DFT results

Calculations on Rb₂MgSe₂ (#72) with HSE06 yield a computed least direct gap of 3.51 eV and a computed band gap with spin-orbit coupling of 3.22 eV.